Simulation summary

Crystal, Symmetry, Case, Method, ΔEf [eV per atom]
Ni7B, P4/mbm, -, r2SCAN meta-GGA, -0.1
Sc2Si5Sb3, P3m1, spin-paired calculation, r2SCAN+rVV10, -0.3